At the transition-state theory on r²SCAN+rVV10 level, the reaction [C3H4F3S]* + MoCl5 → Cl* + [C3H4F3S]MoCl4 at a full inhibitor layer of CF3C2H4SH (bound by CF3C2H4SH → C3H4SF3* + ½ H2; 5.6 per nm²) on clean (100)-oriented TiN surface (10 Pa gas pressure, 1.78 nm² cell) (remark: not checked against measurements; from a constrained structure, not a true saddle; the top may be a constrained point on the way into the layer; with estimated vibrations) shows a kB T² d ln k/dT for the reaction from the adsorbed state at 400 °C of 3.26 eV, a log10 of the prefactor of the reaction from the adsorbed state in s⁻¹ at 400 °C of 10.8, a common logarithm of the forward reaction rate coefficient (per second, from the adsorbed state) at 400 °C of -13.6 and a log10 γ (γ = reaction probability per collision) at 400 °C of -28.9.